DFT results

With SevenNet-l3i5 (machine-learned potential), we obtain for monoclinic Sr2Ni2As2N (C2/m, monoclinic) (remark: without LO-TO splitting) a maximum zone-center phonon frequency (no LO-TO splitting) of 828 cm^-1.
With WC, we obtain for orthorhombic Ga2BN3 (Imm2, orthorhombic) (remark: without LO-TO splitting) a maximum zone-center phonon frequency (no LO-TO splitting) of 928 cm^-1.
With SevenNet-l3i5 (machine-learned potential), we obtain for Sc3O (R-3c) (remark: without LO-TO splitting) a maximum zone-center phonon frequency (no LO-TO splitting) of 366 cm^-1.
Calculations on trigonal Cu5Co7 (P3m1, trigonal) with MACE-MPA-0 (machine-learned potential) (remark: without LO-TO splitting) yield a maximum zone-center phonon frequency (no LO-TO splitting) of 245 cm^-1.